Calculated properties

Within DFT (PBEsol), WMo [Cmme] is found to have a N(E) within ~0.4 eV of E_F of 0.542 states/eV per atom.

Within DFT (PBEsol), Si₃CGe₂ [P3m1] is found to have a N(E) within ~0.4 eV of E_F of 0.154 states/eV per atom.

A neutral Nb-on-Ti antisite defect (NbTi) in TiNbAlC [P-3m1] (32-atom cell) was studied in DFT-LDA, where its N(E) within ~0.4 eV of E_F equals 0.340 states/eV per atom.

Within RPBE, Sc-site Zr (ZrSc) in B2 ScRu (25% Zr) is found to have a N(E) within ~0.4 eV of E_F of 0.718 states/eV per atom.

Within DFT (PBEsol), a neutral Sn-on-Si antisite defect (SnSi) (next to 3 Ge and 1 Si) in Si₂GeSn [P3m1] (32-atom cell) is found to have a N(E) within ~0.4 eV of E_F of 0.100 states/eV per atom.

A neutral Ti vacancy defect (VTi) in Hf₂TiN₃ [P-3m1] (48-atom cell) was studied in DFT (PBE), where its N(E) within ~0.4 eV of E_F equals 0.326 states/eV per atom.

Within DFT-LDA, a neutral O vacancy defect (VO) (site 2 of 4) in NbTi₃O₈ [P2/m] (24-atom cell) (remark: doubtful) is found to have a N(E) within ~0.4 eV of E_F of 0.392 states/eV per atom.

Within DFT (PBE), Mo-site vanadium (site 1 of 3) in Mo₅B₆ [Cmmm] (20% V) is found to have a N(E) within ~0.4 eV of E_F of 0.427 states/eV per atom.

Within r2SCAN+rVV10, a neutral In-on-Au antisite defect (InAu) (next to 3 Ag, 6 Au and 2 In) in Au₃AgIn [P3m1] (30-atom cell) (remark: doubtful) is found to have a N(E) within ~0.4 eV of E_F of 0.350 states/eV per atom.

A neutral H interstitial defect (Hᵢ) in GeC₂Si₅ [Amm2] (32-atom cell) was studied in DFT (PBEsol), where its N(E) within ~0.4 eV of E_F equals 0.199 states/eV per atom.

Within DFT (PBEsol), BaCaNb₂O₆ [P4/mmm] is found to have a N(E) within ~0.4 eV of E_F of 0.241 states/eV per atom.

Within r2SCAN meta-GGA, a neutral C-on-N antisite in Ta6CN2 [P-31m] (27-atom cell) is found to have a N(E) within ~0.4 eV of E_F of 0.307 states/eV per atom.